monoclinic NbCuTe$_2$(001) surface in P2$_1$/m, no. 11, film thickness 13.8 Å | HISS (remark: doubtful: it includes the strain energy of another functional's geometry) | surface energy per unit area: 0.46 J/m^2
rhombohedral La$_2$PbI$_2$ in R-3m, no. 166, neutral antisite I on the Pb sublattice (I$_{\mathrm{Pb}}$), relative to the pure elements, supercell of 35 atoms | BEEF-vdW (remark: doubtful: it includes the strain energy of another functional's geometry) | defect formation enthalpy ΔH$_f$: -1.14 eV